According to PBEsol, a neutral Cr vacancy in O3-type NaCrS2 (R-3m) (28-atom cell) has a total spin moment ms of the cell of 15 μB and a maximum local spin moment of 2.339 μB.

According to HSE06, S substituting for F in LiF2H (R-3m) (1 in 16) has a total spin moment ms of the cell of 1 μB.

At the r2SCAN+rVV10 level, a neutral Zn monovacancy (VZn) in monoclinic ZnSiO3 (C2/m) (30-atom simulation cell) (remark: doubtful) shows a total spin moment ms of the cell of 2 μB.

According to r2SCAN, a neutral K monovacancy (VK) (8-fold site) in orthorhombic K2PO3F (Pnma) (28-atom simulation cell) has a total spin moment ms of the cell of 1 μB and a maximum local spin moment of 0.139 μB.

At the PBE level, a W atom occupying a Nb lattice site (WNb) in ferroelectric LiNbO3 (R3c) (substitution level 1/8) (remark: doubtful) shows a total spin moment ms of the cell of 0.332 μB and a maximum local spin moment of 0.139 μB.

At the PBEsol level, a neutral C vacancy in 3C-SiC (F-43m) (54-atom cell) (remark: doubtful: the moment doesn't fit the electron count, so bands are partly filled on this k-mesh) shows a total spin moment ms of the cell of 0.622 μB and a maximum local spin moment of 0.034 μB.

According to PBE+D3(BJ), a neutral In monovacancy (VIn) in trigonal InAl3N4 (P3m1) (32-atom simulation cell) (remark: doubtful: the moment doesn't fit the electron count, so bands are partly filled on this k-mesh) has a total spin moment ms of the cell of 2.102 μB and a maximum local spin moment of 0.383 μB.

According to r2SCAN, Ta substituting for Ti in rutile TiO2 (P42/mnm) (1 in 8) (remark: doubtful) has a total spin moment ms of the cell of 0.382 μB and a maximum local spin moment of 0.048 μB.

According to PBE, a Pd atom occupying a Co lattice site (PdCo) in tetragonal HfCoNiSi2 (I-4m2) (substitution level 1/5) (remark: doubtful) has a total spin moment ms of the cell of 2.818 μB.

According to r2SCAN, a Hg atom occupying an Al lattice site (HgAl) in MoSi2-type OsAl2 ((001)-oriented, in-plane biaxial strain of -1.6%, 1 of 32 sites doped) (remark: doubtful) has a total spin moment ms of the cell of 0.000 μB and a maximum local spin moment of 0.000 μB.

According to PBE, a neutral O monovacancy (VO) (3-fold site) in rhombohedral CuFeHf2O6 (R3) (40-atom simulation cell) has a total spin moment ms of the cell of 18 μB and a maximum local spin moment of 3.656 μB.

According to SCAN, a neutral Rb monovacancy (VRb) in cubic perovskite RbMgF3 (35-atom simulation cell) has a total spin moment ms of the cell of 1 μB and a maximum local spin moment of 0.048 μB.

According to PBE, a Si atom occupying an As lattice site (SiAs) in hexagonal In3N2As (P63mc) (x_Si = 25%) (remark: doubtful) has a total spin moment ms of the cell of 0.000 μB and a maximum local spin moment of 0.001 μB.

At the HSE06 level, a N atom occupying an O lattice site (NO) in hexagonal CuInO2 (P63/mmc) (x_N = 6.25%) (remark: doubtful) shows a total spin moment ms of the cell of 1 μB.

According to PBE, a vanadium atom occupying a Si lattice site (site 3 of 4) in orthorhombic Sn3Si5Ge8 (Pmm2) (substitution level 1/10) (remark: doubtful: the moment doesn't fit the electron count, so bands are partly filled on this k-mesh) has a total spin moment ms of the cell of 1.645 μB and a maximum local spin moment of 1.661 μB.

According to r2SCAN, Cl substituting for O in thenardite (Na2SO4) (Fddd) (1 in 16) has a total spin moment ms of the cell of 1 μB and a maximum local spin moment of 0.128 μB.

According to r2SCAN, a neutral Al vacancy (next to 4 As) in Al3PAs2 (I-4m2) (30-atom cell) has a total spin moment ms of the cell of 2.995 μB and a maximum local spin moment of 0.283 μB.

According to PBE+D3, neutral antisite Zn on the In sublattice (ZnIn) in orthorhombic InGaZnO4 (Imma) (28-atom simulation cell) has a total spin moment ms of the cell of 1 μB and a maximum local spin moment of 0.134 μB.

At the PBEsol level, As substituting for Se (site 2 of 3) in Cd4Se3Te (Cm) (1 in 12) (remark: doubtful) shows a total spin moment ms of the cell of 0.488 μB and a maximum local spin moment of 0.080 μB.

At the PBE+D3(BJ) level, As substituting for Te (site 2 of 3) in W4Se5Te3 (P3m1) (1 in 9) (remark: doubtful) shows a total spin moment ms of the cell of 0.243 μB and a maximum local spin moment of 0.032 μB.

At the PBE level, P substituting for Se in Zn4S3Se (Amm2) (1 in 4) (remark: doubtful) shows a total spin moment ms of the cell of 0.067 μB and a maximum local spin moment of 0.009 μB.

At the r2SCAN+rVV10 level, Ag substituting for Cd in rock-salt CdS (Fm-3m) (1 in 16) (remark: doubtful) shows a total spin moment ms of the cell of 0.407 μB and a maximum local spin moment of 0.073 μB.

According to LDA, a Cl atom occupying a S lattice site (ClS) in trigonal MoSSe (P-3m1) (substitution level 1/8) (remark: doubtful) has a total spin moment ms of the cell of 0.000 μB and a maximum local spin moment of 0.000 μB.

At the r2SCAN level, Ge substituting for Sb in LiSbSe2 (P21/m) (25% Ge) (remark: doubtful: the moment doesn't fit the electron count, so bands are partly filled on this k-mesh) shows a total spin moment ms of the cell of 0.531 μB and a maximum local spin moment of 0.064 μB.

According to r2SCAN, a W atom occupying a Ta lattice site (WTa) in orthorhombic AlTaO4 (Cmmm) (substitution level 1/4) has a total spin moment ms of the cell of 1 μB and a maximum local spin moment of 0.695 μB.

At the r2SCAN level, Al substituting for Ti (site 2 of 2) in HfZrTi2O8 (Imm2) (25% Al) (remark: doubtful: the moment doesn't fit the electron count, so bands are partly filled on this k-mesh) shows a total spin moment ms of the cell of 0.777 μB and a maximum local spin moment of 0.122 μB.

At the PBEsol level, Te substituting for I in NaI (Fm-3m) (25% Te) shows a total spin moment ms of the cell of 1 μB and a maximum local spin moment of 0.391 μB.

At the LDA level, a C atom occupying a N lattice site (CN) in orthorhombic AgNO2 (Imm2) (substitution level 1/8) (remark: doubtful: the moment doesn't fit the electron count, so bands are partly filled on this k-mesh) shows a total spin moment ms of the cell of 0.855 μB and a maximum local spin moment of 0.193 μB.

At the PBE level, a neutral Si monovacancy (VSi) in hexagonal SiO2 (P6322) (36-atom simulation cell) shows a total spin moment ms of the cell of 3.998 μB.

At the PBE+U level, a Sb atom occupying a Mn lattice site (SbMn) in cubic CsRbMnF6 (F-43m) (substitution level 1/4) shows a total spin moment ms of the cell of 10 μB and a maximum local spin moment of 3.276 μB.

According to PBE, an Au atom occupying a Hg lattice site (AuHg) in rhombohedral PbHgS2 (R3m) (substitution level 1/7) (remark: doubtful) has a total spin moment ms of the cell of 0.000 μB and a maximum local spin moment of 0.000 μB.

According to PBEsol, a N atom occupying an O lattice site (NO) in tetragonal CdIn2O4 (I41/amd) (substitution level 1/16) has a total spin moment ms of the cell of 0.999 μB and a maximum local spin moment of 0.412 μB.